AuAlS2 (space group P6_3/mmc, no. 194) was studied in r2SCAN+rVV10, where its bulk modulus K equals 91 GPa.